Calculated properties

Calculations on RbPbTlBr6 [P312] (+1.5% biaxial strain in the (11-20) plane, other dimensions held) with DFT (PBEsol) yield a mean electronic relative permittivity of 3.625 and a long-wavelength refractive index (mean over directions) of 1.904.
Calculations on rhombohedral Ag3K3Sb2 [R-3m] with DFT (PBEsol) (remark: doubtful) yield a mean electronic relative permittivity of 9.406 and a long-wavelength refractive index (mean over directions) of 3.067.
With DFT (PBEsol), we obtain for Cs2K2Mg4SbAs3 [I4mm] (remark: doubtful) a mean electronic relative permittivity of 7.387 and a long-wavelength refractive index (mean over directions) of 2.718.
Calculations on monoclinic Ba2CCl2N2 [C2/m] with r2SCAN meta-GGA yield a mean electronic relative permittivity of 2.989 and a long-wavelength refractive index (mean over directions) of 1.729.
With DFT (PBEsol), we obtain for Ba2CaWO6 [C2/m] (-1% uniaxial strain along [001]) a mean electronic relative permittivity of 4.589 and a long-wavelength refractive index (mean over directions) of 2.142.
Calculations on Na3InI3Cl3 [P1] with r2SCAN meta-GGA yield a mean electronic relative permittivity of 3.318 and a long-wavelength refractive index (mean over directions) of 1.821.
Calculations on monoclinic CdMgSeTe2Zn [C2] with DFT (PBEsol) (remark: doubtful) yield a mean electronic relative permittivity of 7.427 and a long-wavelength refractive index (mean over directions) of 2.725.
Calculations on monoclinic CdMg2S3SeZn [Cm] with DFT (PBEsol) yield a mean electronic relative permittivity of 5.306 and a long-wavelength refractive index (mean over directions) of 2.304.
Calculations on orthorhombic ordered Hf0.5Zr0.5O2 [Pmmn] (2 + 2 superlattice) with DFT (PBEsol) yield a mean electronic relative permittivity of 5.383 and a long-wavelength refractive index (mean over directions) of 2.320.
With r2SCAN meta-GGA, we obtain for rhombohedral F3O3Rb3W [R3] a mean electronic relative permittivity of 2.410, a long-wavelength refractive index (mean over directions) of 1.552 and a birefringence (extraordinary less ordinary index) of -0.058.
With DFT (PBEsol), we obtain for orthorhombic CsI4Li2Rb [Imm2] (-1% biaxial strain in the (100) plane) a mean electronic relative permittivity of 3.240 and a long-wavelength refractive index (mean over directions) of 1.800.
Calculations on orthorhombic dibarium stannate [Pbam] with r2SCAN+D3(BJ) yield a mean electronic relative permittivity of 4.035 and a long-wavelength refractive index (mean over directions) of 2.009.
Calculations on triclinic In2S2Se2Zn [P1] with DFT (PBEsol) (remark: doubtful) yield a mean electronic relative permittivity of 7.313 and a long-wavelength refractive index (mean over directions) of 2.704.
Calculations on orthorhombic ordered Sc0.6Al0.4N [Immm] with DFT (PBEsol) (remark: doubtful) yield a mean electronic relative permittivity of 8.927 and a long-wavelength refractive index (mean over directions) of 2.988.
Calculations on orthorhombic strontium tin oxide [Imma] with EV93 yield a mean electronic relative permittivity of 4.086 and a long-wavelength refractive index (mean over directions) of 2.021.
With DFT (PBEsol), we obtain for monoclinic BaC2O6Sr [Pm] a mean electronic relative permittivity of 2.823 and a long-wavelength refractive index (mean over directions) of 1.680.